DFT results

- Ti₂MnMgO₆ (R3): r²SCAN+U fraction of the positive contribution to thermal expansion canceled by modes with negative Grüneisen parameters at 300 K (r2SCAN+U) 0.00 %, mean linear CTE at 300 K (r2SCAN+U, full QHA) 8.4 ppm/K
- MgBr₂ (P3̄m1): r²SCAN+rVV10 cell volume per atom 26.5 Å³ per atom
- GaRu₂Ge (Fm3̄m): r²SCAN+rVV10 net spin moment 0.00 Bohr magnetons per atom
- ZnMgBr₄ (P2/m): r2SCAN computed smallest direct gap 4.09 eV
- GaGeAs (P3m1): HSE06 computed smallest direct gap 0.88 eV
- SnCd₂SiAs₄ (I4̄): HSE06 net spin moment 0.00 Bohr magnetons per atom
- Nb₄Sr₂BaO₈Te (P2₁/m): PBEsol elastic shear modulus 54 GPa, modulus of elasticity 141 GPa
- CsTa2RuTe3 (P21/m): vdW-DF3-opt2 cell volume per atom 29.3 Å³ per atom
- Cd₃O₂Se (Cmcm): r²SCAN with spin-orbit coupling signed inversion gap at the r2SCAN level (positive if normal, negative if inverted) -0.01 eV
- Ti2Nb2CN3 (R-3m): r2SCAN net spin moment 0.00 Bohr magnetons per atom
- CuIr₃Y₂ (P4₃32): r2SCAN theoretical density 13.02 g/cm3, ΔE vs. competing phases -33 meV/atom, atomization energy per atom 6.35 eV/atom, DOS at the Fermi level 0.59 per eV per atom
- MgZn2As2 (P-3m1): r²SCAN+rVV10 cell volume per atom 18.8 Å³ per atom